DFT results

Ni7Pt5 intermetallic (C2/m)
functional: DFT (r2SCAN)
volume: 13 Å^3/atom

Li2WO3(TeO3) (P2_1/c)
functional: DFT (r2SCAN)
5d-projected electron count per W site in the occupied bands: 3.1
W 5d-band center vs. VBM (occupied states): -4.06 eV
5s-projected electron count per Te site in the occupied bands: 1.4
Te 5s-band center vs. VBM (occupied states): -7.92 eV
5p-projected electron count per Te site in the occupied bands: 1.9
Te 5p-band center vs. VBM (occupied states): -4.04 eV

niobium aluminum antimonide (Nb6AlSb) (Pm-3)
functional: DFT (r2SCAN)
Nb 4d projected DOS at the Fermi level (states/eV per Nb atom): 1.27
Al 3p projected DOS at the Fermi level (states/eV per Al atom): 0.41
Sb 5s projected DOS at the Fermi level (states/eV per Sb atom): 0.028
Sb 5p projected DOS at the Fermi level (states/eV per Sb atom): 0.17

MnCo intermetallic (Imma)
functional: DFT (r2SCAN)
logarithmic derivative of the magnetic moment with respect to volume: 0.50
bulk modulus −V(∂P/∂V): 138 GPa

Y2AgZn4Al3 (P-4m2)
functional: DFT (r2SCAN)
3p-projected electron count per Al site in the occupied bands: 3.0
DOS-weighted average of E − EF over occupied Al 3p states: -2.74 eV

Fe4Pt5Ga intermetallic (P4/mmm)
functional: DFT (r2SCAN)
total DOS at the Fermi energy calculated with SOC: 0.52 per eV per atom

Zr5CN4 (R-3m)
functional: DFT (r2SCAN)
bulk modulus B0: 255 GPa

Hf2Bi intermetallic (C2/m)
functional: DFT (r2SCAN)
principal EFG component Vzz at the Bi site: 11.7 ×10²¹ V/m²
EFG asymmetry (Bi): 0.75
magnitude of the Bi quadrupole coupling constant: 119 MHz
highest ν_NQR(Bi): 18.9 MHz

bismuth gallium chromium oxide (BiGaCrO5) (C2/c)
functional: r2SCAN+U
6s-projected electron count per Bi site in the occupied bands: 1.8
DOS-weighted average of E − EF over occupied Bi 6s states: -8.98 eV
6p-projected electron count per Bi site in the occupied bands: 1.2
DOS-weighted average of E − EF over occupied Bi 6p states: -4.36 eV
4s-projected electron count per Ga site in the occupied bands: 0.5
DOS-weighted average of E − EF over occupied Ga 4s states: -6.47 eV

strontium silver phosphide (Sr2Ag6P5) (I4/mmm)
functional: DFT (r2SCAN)
⟨q_Bader⟩(Sr): 1.45 e
⟨q_Bader⟩(Ag): 0.11 e
⟨q_Bader⟩(P): -0.71 e

C6H4N10S2Zn (C2/c)
functional: r2SCAN+rVV10
3d-projected electron count per Zn site in the occupied bands: 9.9
Zn 3d-band center vs. VBM (occupied states): -5.50 eV
2p-projected electron count per C site in the occupied bands: 2.3
C 2p-band center vs. VBM (occupied states): -5.33 eV
2p-projected electron count per N site in the occupied bands: 3.2
N 2p-band center vs. VBM (occupied states): -4.92 eV

YPd3Ga2 intermetallic (P6/mmm)
functional: DFT (r2SCAN)
plasma energy: 5.57 eV
RMS Fermi velocity: 6.47 ×10⁵ m/s
bulk resistivity × electron mean free path: 11.3 ×10⁻¹⁶ Ω m²
ħω_p,min: 3.96 eV
ωp,max: 7.86 eV
electrical resistivity times electron mean free path (ρ·λ) for transport along the best axis: 6.77 ×10⁻¹⁶ Ω m²

iron palladium arsenide (FePdAs) (P2_1/m)
functional: DFT (r2SCAN)
3d-projected electron count per Fe site in the occupied bands: 6.7
DOS-weighted average of E − EF over occupied Fe 3d states: -2.80 eV
4d-projected electron count per Pd site in the occupied bands: 9.2
DOS-weighted average of E − EF over occupied Pd 4d states: -3.17 eV
4s-projected electron count per As site in the occupied bands: 1.7
DOS-weighted average of E − EF over occupied As 4s states: -11.95 eV

C9H9ClN4O (P-1)
functional: r2SCAN+rVV10
2p-projected electron count per C site in the occupied bands: 2.7
C 2p-band center vs. VBM (occupied states): -5.27 eV
1s-projected electron count per H site in the occupied bands: 0.6
H 1s-band center vs. VBM (occupied states): -6.05 eV
2p-projected electron count per O site in the occupied bands: 4.7
O 2p-band center vs. VBM (occupied states): -3.72 eV

HfZr2Pd intermetallic (P4/mmm)
functional: DFT (r2SCAN)
R at λ = 450 nm: 52 %
R at λ = 550 nm: 64 %
R at λ = 633 nm: 66 %
R at λ = 650 nm: 66 %

Sb16Te3 (R-3m)
functional: r2SCAN+rVV10
calculated band gap Eg: 0.0 eV